Calculated properties

rev-vdW-DF2 predicts that the band of the antisymmetric C-H stretch of CH3 bonded to C (12 modes per cell) at the reacting site after the step O-H* + Hf(OiPr)4 → O-Hf(OiPr)3* + iPrOH on hydroxylated α-cristobalite SiO2(101) (single silanols, 4.9 OH/nm²) (1.6 nm² surface cell) (remark: not checked against measurements; the product may have lower forms) has an IR intensity per cell with the field normal to the surface of 65 km/mol.
RPBE//r2SCAN+rVV10 predicts that the reaction ZnEt2 → ZnEt* + Et* (dissociative adsorption) on bare Nb(110) surface (1.23 nm² supercell) (remark: r2SCAN+rVV10 missed its lab check on barriers) has an Ea from the adsorbed state of 0.06 eV, a transition-state energy relative to the separated reactants of -0.32 eV and a reverse activation barrier Ea(rev) of 0.95 eV.
LAK on r2SCAN geometries gives cubic SrTiO3 (Pm-3m) containing 2.1×10²¹ cm⁻³ substitutional Nb on Ti sites (12.5% site fraction) (regularly spaced neutral dopants, constrained to the pristine r2SCAN cell, no SO coupling) (remark: the same calculation in HSE06 missed its lab check; forms that distort the whole host were lower) a calculated doping-induced change in the separation of the host-like conduction and valence band edges of 0.142 eV.
HISS + transition-state theory with a kT/h prefactor predicts that a silicon dangling bond back-bonded to three silicon atoms near the interface of SiO2 with Si(001) (0.7 Å into the Si from interface 2, total charge 0, reaction: Si-F + H2O → Si-OH + HF) (remark: one path at one site in one model; not checked against measurements) has a lg(kf/s⁻¹), ZPE-corrected, at 125 °C of -1.9, a lg(kf/s⁻¹), ZPE-corrected, at 400 °C of 4.4, a log10(k_rev/s⁻¹) with zero-point energy correction at 125 °C of 0.9 and a log10(k_rev/s⁻¹) with zero-point energy correction at 400 °C of 6.0.
r2SCAN+rVV10 predicts that the reaction O-H* + InMe3 → O-InMe2* + CH4 (first ligand exchange) on OH-functionalized amorphous HfO2 (6.7 groups/nm²) (cell area 1.19 nm²) (remark: one patch of a glass that a learned potential made) has a TS bond length of the new H-C bond of 1.40 Å, a TS bond length of the new In-O bond of 3.18 Å, a saddle-point distance R(O···H) of the bond broken in the reaction of 1.25 Å, a saddle-point distance R(In···C) of the bond broken in the reaction of 2.41 Å and a lower bound on the imaginary frequency of the transition state of 1136 1/cm.
HSE06-D3//r2SCAN+rVV10 gives Ta(NMe2)5 adsorbed on bare GaN(10-10) (coverage 0.55 per nm², reacted: split into TaC8H24N4 (on Ga and N) and C2H6N (on Ga), 1 Ta-N bond opened) (remark: not checked against measurements; other products may be lower) a reactive chemisorption energy, gas-phase reference (negative = exothermic) of -2.95 eV.
r2SCAN+rVV10 gives polar orthorhombic (Pca21) HfO2 with Gd on 6.25% of the cation sites and compensating vacancies on 1.56% of the O sites (clamped to the polar phase's (111) plane at -2% biaxial strain, in its own lowest orientation, one quasi-random Hf30Gd2O63 cell) an ECN(Gd) of 6.4, a mean bond length at Gd sites of 2.274 Å, an ECN(Hf) of 6.7, a mean bond length at Hf sites of 2.116 Å, an ECN(O) of 3.4 and a mean bond length at O sites of 2.120 Å.
rev-vdW-DF2 predicts that Al(CH3CH(CH2)CH3)3 adsorbed on Al-terminated RuAl(100) precovered with 11.2 F per nm² (supercell area of 1.61 nm²) (remark: the surface itself rearranges; an adsorbed state may be short-lived; only a state on top of the layer, and a chemisorbed one may have been missed; the search may have missed a lower arrangement of the layer) has a longest Al-C bond length in the adsorbate of 2.22 Å and a longest C-C bond length in the adsorbate of 1.56 Å.
DD-r2SCAN gives the H interstitial (H_i) in molybdenite (MoS2) in P6_3/mmc, no. 194 (net magnetization 0 μB (q = +1), 1 μB (q = 0)) a mass-weighted displacement ΔQ between charge states +1 and 0 of 2.17 amu^½ Å and a largest atomic displacement between the +1 and 0 charge states of 1.10 Å.
r2SCAN+rVV10 gives the band of the In-O stretch of O bonded to In and Mo (mixed with the Mo-Cl stretch of Cl bonded to Mo; one mode per cell) at the reacting site after the step O-H* + MoO2Cl2 → O-MoO2Cl* + HCl on hydroxyl-terminated bixbyite In2O3(111) with 3.4 bridging OH groups per square nanometer (1.8 nm² surface cell) (remark: such values missed their lab check in r2SCAN+rVV10; the product may have lower forms) a wave number (harmonic) of 343 1/cm and a harmonic wavenumber ν̃ of the deuterated analogue (D instead of H) of 343 1/cm.
r2SCAN-D4/SMD//B3LYP-D4 predicts that the oxidation of the Si–H bond in the silicon cluster model SiH(SiH3)F–H by HO2⁻ in aqueous solution (stepwise oxidation mechanism, 3 additional explicit waters, etchant concentration 1 mol/L) (remark: this method missed its lab check; the change with temperature is unreliable) has a base-10 logarithm of the per-bond Eyring rate in s⁻¹ at 80 °C and an etchant concentration of 1 mol L⁻¹ of 8.9.
ωB97M-V/C-PCM//B3LYP-D4 predicts that aqueous-phase silicon–oxygen bond scission by OH⁻ in silicon oxynitride modeled as the Si(OSiH3)2(NH2)-OSiH3 cluster (3 added explicit waters, c(etchant) = 1 mol/L, along the associative path) (remark: this method missed its lab check; probably overstates the barrier, as another protonated group would leave first) has a Δ‡G at 25 °C (greatest increase from the reactants or any preceding local minimum, counting those off the path) of 45.5 kJ/mol.
LAK ΔSCF on r2SCAN geometries gives an O atom (neighbours Zn at 2.09 Å (which has 4 O), In at 2.19 Å (5 O), In at 2.25 Å (5 O), In at 2.31 Å (4 O); 2.42 Å from the defect) at an O vacancy holding one H (charge -1; as H on metal; the missing O was bonded to 2 In and 2 Zn; nearest metals Zn at 1.8 Å, Zn at 1.9 Å, In at 2.1 Å, In at 2.6 Å and Zn at 3.7 Å) in a-In–Ga–Zn–O with cation ratio In:Ga:Zn = 3:1:1 (remark: not checked against measurements; a learned potential made the glass; it may ionize in a larger cell; metals trap two of the electrons, and in HSE06 such forms are almost never as stable as charge +1; without the cell's charged background, about 0.2 eV higher per unit of positive charge) an O 1s XPS binding energy shift vs. the mean over O atoms in the defect-free film of -0.40 eV.
r2SCAN on HSE06 geometries predicts that the W–H complex (W_Hf–H_i) in ordered Hf0.5Zr0.5O2 in Pc, no. 7 (polar orthorhombic phase, Hf and Zr in alternate (001) planes, charge 0, spin 1/2, about C1 symmetry, nucleus: Zr with 7 O at 2.04 to 2.26 Å, 3.49 Å from the atom with the most spin) (remark: hardly checked against measurements for such a metal; the isotropic part is numerically unsure by about 3 MHz; the isotropic part lacks core polarization; in a test radical the isotropic part was over 25% off the all-electron value) has an isotropic component of the ⁹¹Zr hyperfine tensor of -8.48 MHz.
DFT (r2SCAN) gives Be substituting for Zr (BeZr) in Pb2ZrTiO6 in R3m, no. 160 (remark: this charge state isn't settled) a Bader charge of the Be atom in charge state 0 of 1.75 e.
DFT (LDA) predicts that an anatase TiO2 supercell of 16 formula units with 2 Y and 1 W substituting for Ti (most stable arrangement identified, P1 cell fully relaxed at 0 GPa, ideal anatase axis convention with a ≤ b) (remark: not checked against measurements; includes local shifts around the defects) has a polar displacement parallel to a averaged over titanium sites of 0.018 Å, an average polar shift of Ti in the b direction of 0.011 Å and an average c-axis polar displacement of titanium atoms of 0.000 Å.
r2SCAN+rVV10 gives a top Al atom (originally bonded to 3 F and 3 O) carrying 1 en (en = ethylenediamine) on fluorinated α-Al2O3(0001) with 10.2 F/nm² (reconstructed surface, 1.37 nm² cell) (remark: a state may be metastable; the surface has many rebuilt forms, and lower ones may exist) a Bader atomic charge of Al of 2.60 e, a summed ligand Bader charge of 0.09 e, a distance the Al atom is displaced outwards of 0.06 Å, a shortest bond length between the Al atom and the surface of 1.79 Å and a remaining back-bond count of the Al atom to the surface of 5.
hybrid DFT (HSE06) predicts that Sc substituting for Si (ScSi) in Si2N2O in Cmc2_1, no. 36 (charge 0, spin 1/2, about C1 symmetry, nucleus: O with 2 Si at 1.61 to 1.64 Å, 2.64 Å from the atom with the most spin) has a principal component of A(¹⁷O) with the smallest absolute value of -8.54 MHz, an oxygen-17 hyperfine interaction tensor eigenvalue with the middle absolute value of -8.61 MHz, a largest-magnitude principal value of the ¹⁷O hyperfine tensor of -22.6 MHz and an A_iso^core(¹⁷O) of 3.47 MHz.
r2SCAN+rVV10 with PBEsol's Born charges and ε∞ gives a perovskite BaTiO3 supercell of 8 formula units with 1 Ti replaced by In and 1 H added interstitially (most favorable arrangement found, cell and ions relaxed, space group P1, pseudo-cubic axes with a ≤ b ≤ c, monodomain fixed-strain response at 0 K) (remark: this method missed its lab check; seems to include a switch that may be irreversible; the cell is polar, so this may be a frozen ferroelectric's response) an a-axis relative permittivity between −1 and +1 MV/cm of 88.7, a field-induced polarization along a at 1 MV/cm (stiffer sense) of 4.03 μC/cm2, an energy-storage density W at E = 1 MV/cm (E ∥ a, stiffer sense) of 1.97 J/cm³, an a-axis polarisation induced by a field of 1 MV/cm in the more polarisable sense of 11.51 μC/cm2 and a stored energy density at 1 MV/cm along a (softer field polarity) of 4.15 J/cm³.
r2SCAN+rVV10 predicts that the band of the symmetric Hf-Cl stretch of Cl bonded to Hf (mixed with the motion of the slab's own bonds; one mode per cell) at the reacting site after the step O-H* + O-HfCl3* → (O)2HfCl2* + HCl (earlier: HfCl4 binds at O-H and loses Cl as HCl) on fully passivated Si(100)-2×1 with one OH on each dimer atom along one side of the row and one H on each along the other (1.2 nm² surface cell) (remark: the product may have lower forms; less sure, as it couples to atoms that were held) has a share of the assigned vibration in the band of 74 %.
r2SCAN+rVV10 gives barium-doped Hf0.5Zr0.5O2 in the polar Pca2_1 phase, Ba on 6.25% of cation sites with compensating V_O on 3.12% of O sites (polar-phase (001) in-plane lattice, ε∥ = +2%, this phase in its lowest-energy epitaxial orientation, single quasirandom Hf15Zr15Ba2O62 supercell) an ECN(Ba) of 6.8, a mean bond length at Ba sites of 2.623 Å, an ECN(Hf) of 6.5, a mean bond length at Hf sites of 2.131 Å, an ECN(Zr) of 6.3 and a mean bond length at Zr sites of 2.142 Å.
HSE06 on r2SCAN+rVV10 geometries predicts that a monolayer of TiOF2 isostructural with NbOI2 (structural relaxation initialized in a polar state) (remark: not checked against measurements; the polar form is unstable; another form is lower than the polar one) has a calculated band gap Eg of 4.7 eV.
hybrid DFT (HSE06) gives interstitial-type O defect near the boundary of non-crystalline La2O3 on non-crystalline SiO2 (in La2O3 (amorphous), d = 4.4 Å from interface 1, bonded neighbours 2 La + 1 Si and 2 La + 1 Si in charge states +2 and -2, respectively) (remark: one site in one model; the defect moves or rebonds away from this site; its depth differs with its charge) a net magnetic moment (spin only) in charge state -2 of 0.00 μ_B, a nearest-neighbor distance of the O atom, to Si, charge state -2 of 1.612 Å and an IAO charge on the oxygen atom (q = -2) of -0.84 e.
DFT (r2SCAN) predicts that an O atom (bonded to 3 In and 1 Zn; 3.11 Å from the defect) at interstitial H (charge -1; as H on metal; nearest metals In at 1.9 Å, In at 2.0 Å, In at 2.6 Å, In at 3.2 Å and In at 3.5 Å) in amorphous InZnO_x (In/Zn = 1/1) (remark: such values missed their lab check; a learned potential made the glass; usually not the lowest form at this charge) has a ¹⁷O quadrupolar coupling constant C_Q of -2.88 MHz and an asymmetry ηQ of the quadrupole coupling tensor of 0.55.